DFT results

amorphous indium-zinc oxide (1:1 In:Zn), In atom (bonded to 5 O at 2.04 to 2.32 Å), pristine structure from quench run 5 by r2SCAN with semicore states (remark: such values missed their lab check, which had only other elements; a learned potential made the glass) => C_Q(¹¹⁵In) -281 MHz